Calculated properties

Rh6Sn5B2 (space group P-62m) by r²SCAN → C11 265 GPa, C12 113 GPa, C13 94.9 GPa, C33 352 GPa, C44 58.7 GPa
La4As2O3S6 (space group Iba2) by r²SCAN → C44 30.7 GPa, C55 20.6 GPa, C66 28.2 GPa